Compound & Case & Functional & Minimum H(molecule)–Co(surface) distance [angstrom] & Adsorbate net charge from Bader analysis [e] \\
\hline
Co(0001) with 1 ML of H in fcc hollow sites & (dimethylamino)trimethylsilane adsorbed, simulation cell cross-section 0.84 nm² & r2SCAN+rVV10 & 2.96 & 0.02 \\